Compound & Symmetry & Method & Average of the 4 shortest interatomic distances from the Cu site [Å] \\
\hline
BeCu$_3$O$_4$ & #8 & GGA-PBE & 1.970 \\
Cu$_3$GeO$_4$ & #8 & rev-vdW-DF2 & 2.017 \\